Computed values

DFT (r2SCAN) predicts that a ZrCuAl(11-20) slab (space group #187) (6.3 Å film) has a specific surface energy of 2.0 J/m².

TM predicts that a Ni atom occupying a Co lattice site (next to 12 Co) in IrCo7 (space group #225) (1 in 28) (remark: doubtful: it includes the strain energy of another functional's geometry) has an energy of substitution of 0.0 eV.

HSE12 gives InGa3P3As (space group Pm) an effective mass of electrons of 0.14 m0.

DFT (r2SCAN) gives MnCuIn2 (space group #123) an aggregate compressional wave velocity V_P of 3.570 km/s, a speed of sound (shear waves, polycrystal) of 1.783 km/s and a Debye temperature from elastic constants of 229.3 K.

DFT (PBEsol) gives CaMgSi (space group #129) an electronic density of states near the Fermi level (within about 0.4 eV) of 0.182 states/eV per atom.

MS-PBEl gives TaSn2 (space group #140) (remark: doubtful: it includes the strain energy of another functional's geometry) a ΔE_f of 0.0 eV per atom.

HSE06+D3(BJ) predicts that Bi substituting for Pt (site 2 of 2) in ZrTa2Pt2Se10 (space group P3m1) (1 in 6) (remark: doubtful: it includes the strain energy of another functional's geometry) has an energy of substitution of 1.7 eV.

DFT (PBEsol) predicts that Y4HfZrAs5P (space group Cm) has a V/N of 22 A^3/atom.